DFT results

amorphous GeSe, reaction Ge-Ge + HF → Ge-F + H-Ge of one molecule with one Ge-Ge bond, at one 2.5 Å bond picked for a low product, with the attacked Ge bonded to 3 Se and 1 Ge, and the leaving Ge to 4 Ge at angles of 82°, 107° and 112° to the bond, before the molecule comes | r²SCAN+rVV10 (remark: a learned potential made the glass) | Bader charge on the attacked Ge atom 0.71 e | QTAIM charge of the leaving Ge atom 0.08 e
a-GeSe2, reaction Ge-Se + HCl → Ge-Cl + H-Se of one molecule with one Ge-Se bond, at one 2.44 Å bond picked for a low transition state, with the attacked Ge bonded to 2 Se, and the leaving Se to 2 Ge at an angle of 94° to the bond, in the product | r²SCAN+rVV10 (remark: a learned potential made the glass; the attacked bond doesn't fully break) | Bader charge on the attacked Ge atom 0.88 e | QTAIM charge of the leaving Se atom -0.18 e | Bader charge q of the Cl from the incoming molecule -0.61 e | transferred-H Bader charge -0.02 e